AuSn$_2$In [I4/mmm], constrained to the AuAg$_2$In lattice by LDA (VWN) → near-Fermi-level density of states (DOS, window half-width ≈ 0.2 eV) 0.365 states/eV per atom
Ge$_2$SSe$_2$Te [P3m1] by rVV10 (remark: without LO-TO splitting) → ω$_{max}$(Γ) 315 cm^-1
chalcopyrite ZnSnN2 [I-42d], at 5 GPa by BLYP+U → theoretical minimum direct band gap 0.255 eV
MnSc$_2$S$_2$Se$_2$ [P1] by r2SCAN+rVV10 → net spin moment 0.71 Bohr magnetons per atom
BaLaCu$_2$Ge$_2$ [P4mm] by PET-OMAD-S (machine-learned potential) (remark: without LO-TO splitting) → ω$_{max}$(Γ) 198 cm^-1
ZrCo$_2$P$_2$ [P-3m1], ε = +3% along [11-20], all other strain components zero by hybrid DFT (HSE06) → theoretical E$_g$ 0.00 eV
LaCu2P2 [P-3m1] by DFT-PBEsol → bulk modulus B 107 GPa
NaZn2GaO4 [I-42m] by CHGNet 0.3.0 (machine-learned potential) → volume per atom 12.8 Å³/atom
Pt2Si [I4/mmm], +2.4% biaxial strain in the (100) plane by DFT (r2SCAN) → lowest optical-branch frequency at the BZ center (negative for an imaginary mode) 121.7 cm^-1
AgRhPdZn [F-43m] by DFT (LDA) → theoretical E$_g$ 0.00 eV
KRb2P [No. 225] by MN15 → theoretical minimum direct band gap 2.140 eV
YNiHgSi$_2$ [I-4m2] by MACE-MPA-0 (machine-learned potential) → bulk modulus B 100 GPa